compound & space group & case & theory & computed widest gap near the Fermi level [eV] & computed gap between filled and empty levels [eV] \\
\hline
ScInAl2N4 & P3m1 & neutral Li interstitial, 32-atom cell & HSEsol & 2.463 & 0.000 \\